First-principles data

When C2N2Te2 (P212121) is calculated with RS-DDH, the theoretical lowest direct bandgap is 4.002 eV. We ran rSCAN on hexagonal ScV2 (P6/mmm, hexagonal) (under biaxial strain of +2% in the (0001) plane) and found that its atomic volume is 16.8 A^3/atom. We ran MS2 on cubic Ti6AgAu (Pm-3, cubic) and found that its electronic DOS in a window of about ±0.2 eV centered on the Fermi energy is 1.039 states/eV per atom. We ran TASK on trigonal NaSrRhF6 (P312, trigonal) (biaxially strained by +2.4% in the (0001) plane, cell otherwise fixed) (remark: doubtful) and found that its electron band mass is 6.68 m0. When monoclinic CaCu2SiTe3S (Pc, monoclinic) is calculated with DFT (r2SCAN), the median optical transition energy E_med is 4.296 eV. When ScGaWO6 (P-31c) is calculated with DFT (r2SCAN), the bulk modulus B is 184 GPa. We ran DFT-PBEsol on rhombohedral Mg2In3 (R-3m, rhombohedral) (biaxially strained by -4.5% in the (11-20) plane, cell otherwise fixed) and found that its electronic DOS in a window of about ±0.2 eV centered on the Fermi energy is 0.334 states/eV per atom, its elastic strain energy is 38.01 meV per atom and its direction-averaged in-plane stress σ_ip (positive for tension) is -6.376 GPa. When monoclinic C3H3BrN2O3 (P21/m, monoclinic) is calculated with r2SCAN+D3(BJ) (remark: doubtful), the hole conductivity effective mass (directional harmonic mean) is 2.805 m0. When stishovite (SiO2) (P42/mnm, tetragonal) is calculated with DFT-PBEsol, the ΔE_f is -2.73 eV atom⁻¹. Experimentally, SiO2 (P42/mnm) has a formation enthalpy of -874.4 kJ/mol, or -3.0207 eV/atom (stishovite, 298 K). When cubic TaIrCoCu (F-43m, cubic) is calculated with PBEsol+SOC, the electronic DOS in a window of about ±0.2 eV centered on the Fermi energy is 0.354 states/eV per atom. We ran SOGGA on rhombohedral In3GaNAs3 (R3m, rhombohedral) (remark: doubtful: it includes the strain energy of another functional's geometry) and found that its ΔE_f is 0.12 eV atom⁻¹. We ran DFT (r2SCAN) on RuIn3 (P42/mnm) and found that its atomic volume is 22.6 A^3/atom. When SrNi2P2 (I4/mmm) is calculated with DFT-PBEsol, the electronic DOS in a window of about ±0.2 eV centered on the Fermi energy is 0.630 states/eV per atom. When orthorhombic Cd3STe2 (Imm2, orthorhombic) (biaxially strained by -3% in the (001) plane, cell otherwise fixed) is calculated with WC, the hole conductivity effective mass (directional harmonic mean) is 0.171 m0, the elastic strain energy is 19.86 meV per atom and the direction-averaged in-plane stress σ_ip (positive for tension) is -3.752 GPa. We ran HSE06+D3 on rhombohedral Sb2Se2Te (R-3m, rhombohedral) (uniaxial [11-20] strain of +2%) and found that its strain averaged over the two transverse directions is -0.649 %. When trigonal Ta4Nb2C3 (P3m1, trigonal) is calculated with DFT (r2SCAN), the theoretical density is 12.54 g cm⁻³, the mean nearest-neighbour (NN) spacing is 2.190 Å, the cell length a is 3.118 Å, the c is 14.87 Å and the average Nb-site bond length (3 nearest neighbors) is 2.201 Å. We ran rVV10 on YBrClI (P-1) (-0.5% uniaxial strain along [010]) and found that its atomic volume is 30.5 A^3/atom. When monoclinic YSc2Al3N6 (Cm, monoclinic) is calculated with PET-MAD-S 1.6 (machine-learned potential) (remark: without LO-TO splitting), the maximum zone-center phonon frequency (no LO-TO splitting) is 764 1/cm. When MoAs2 (C2/m) (+1.2% biaxial strain in the (001) plane) is calculated with DFT (r2SCAN), the electronic DOS in a window of about ±0.2 eV centered on the Fermi energy is 0.367 states/eV per atom, the elastic strain energy is 4.217 meV per atom and the direction-averaged in-plane stress σ_ip (positive for tension) is 3.229 GPa. We ran CHGNet 0.3.0 (machine-learned potential) on trigonal Mg3S2Te (P-3m1, trigonal) (uniaxial [11-20] strain of -2%) and found that its atomic volume is 20.6 A^3/atom. We ran DFT-PBEsol on TaCo3 (I4/mmm) (on the lattice of TaIr3) and found that its mean nearest-neighbour (NN) spacing is 2.723 Å and its average Co-site bond length (12 nearest neighbors) is 2.749 Å. When tetragonal BeCdSnO4 (I-4, tetragonal) is calculated with SevenNet-0+D3(BJ) (machine-learned potential), the C44 is 33.43 GPa, the Poisson's ratio (Voigt–Reuss–Hill average) is 0.325, the polycrystalline longitudinal sound velocity is 4.781 km s⁻¹, the polycrystalline transverse sound velocity is 2.434 km s⁻¹ and the elastic-constant Debye temperature T_D is 340.3 K. We ran r2SCAN+SOC on VMoSiGe3 (Cm) and found that its atomic volume is 14.3 A^3/atom. We ran DFT (r2SCAN) on monoclinic Al2W3Ni (C2, monoclinic) (under 8 GPa) and found that its atomic volume is 14.2 A^3/atom.